Computed values

compound & symmetry & case & method & remark & result \\
\hline
C & Fd-3m & Mg on C's site next to S on C's site, charge -1, spin 1/2, about Cs symmetry, nucleus: C with 4 C at 1.47 to 1.57 Å, 2.89 Å from the atom with the most spin, mean of 2 alike & DD-PBE0 on HSE06 geometries & this charge is never the stable one; probably depends on the cell's size & isotropic ¹³C hyperfine coupling constant 31.9 MHz; dipolar ¹³C hyperfine coupling constant T (A∥ = a$_{iso}$ + 2T) 0.53 MHz; N↑ − N↓ in the atom's Voronoi cell 0.007 electrons \\
4H-SiC & P6$_{3}$mc, no. 186 & substitutional vanadium impurity at the Si site complexed with a substitutional Mg impurity at the Si site, 4H polytype, charge 0, spin 1/2, on the hexagonal site of Si and the quasi-cubic site of Si, about C1 symmetry, nucleus: C with 3 Si at 1.85 to 1.86 Å and 1 Mg at 2.16 Å, with the most spin & r2SCAN on HSE06 geometries & in a test radical the isotropic part was over 25% off the all-electron value & isotropic ¹³C hyperfine coupling constant 62.6 MHz; dipolar ¹³C hyperfine coupling constant T (A∥ = a$_{iso}$ + 2T) 41.5 MHz \\